Computed values

Crystal; Symmetry; Method; Total magnetic moment per atom [μB per atom]
tetragonal W2Os5BeB2; P4/mbm, no. 127; r2SCAN; 0.00
orthorhombic CsPd2AuTe4; Cmmm, no. 65; PBE; 0.00
BeAl2SiN4; I-4; HSE06; 0.00
rhombohedral Zr3B4C; R-3m, no. 166; r2SCAN; 0.00
AlB2-type ThAl2; -; r2SCAN+rVV10; 0.00
monoclinic SrCa3N2Br2; Pm, no. 6; r2SCAN; 0.00
alpha-MnSe; Fm-3m; r2SCAN; 0.00
Zr2AlN; P63/mmc; PBE; 0.00
tetragonal LiMnCuGe2; P4/nmm, no. 129; r2SCAN; 0.00
monoclinic V5Pt; C2/m, no. 12; r2SCAN; 0.00
orthorhombic Ba2PtP2; Cmc2_1, no. 36; PBE; 0.00
cubic LiMg2In; F-43m, no. 216; r2SCAN; 0.00
rhombohedral AgZnScS3; R3m, no. 160; r2SCAN; 0.00
triclinic Tl2Se3(PF6)2; P1, no. 1; HSE06; 0.00
monoclinic BaSrSiSe4; P2_1, no. 4; r2SCAN+rVV10; 0.00
rhombohedral MgTlAs; R-3m, no. 166; r2SCAN+rVV10; 0.00